{"compound": "Ba2EuNbO6", "space_group": "C2/c, monoclinic", "method": "r²SCAN", "elastic constant (C44) [GPa]": 29.2, "elastic constant (C55) [GPa]": 71.2, "elastic constant (C66) [GPa]": 31.8, "elastic constant (C15) [GPa]": 1.8, "elastic constant (C25) [GPa]": 10.9, "elastic constant (C35) [GPa]": 9.3}
{"compound": "Ba3Zn6Si4TeO20", "space_group": "C2/m, monoclinic", "method": "r²SCAN", "elastic constant (C44) [GPa]": 53.2, "elastic constant (C55) [GPa]": 54.2, "elastic constant (C66) [GPa]": 40.8, "elastic constant (C15) [GPa]": 6.7, "elastic constant (C25) [GPa]": 3.9, "elastic constant (C35) [GPa]": -4.1}